[rev-vdW-DF2] reaction Ti(N(CH3)2)4* → Ti(CH3NCH2)(N(CH3)2)3* + H* on Si-terminated C49-TiSi2(021) (axes a < c < b) (remark: this method missed its lab check): forward activation barrier from the adsorbed reactant = 1.01 eV, Ea,app (from the gas-phase reactant) = -0.75 eV
[r2SCAN+rVV10//rev-vdW-DF2] the reaction Cu(iPr-amd)* → Cu* + iPr-amd* on Al-terminated θ-CuAl2(001), iPr-amd: N,N'-diisopropylacetamidinate (remark: the same calculation in rev-vdW-DF2 missed its lab check; the saddle has no imaginary mode on a rigid slab): forward activation barrier from the adsorbed reactant = 0.74 eV, Ea,app (from the gas-phase reactant) = -3.94 eV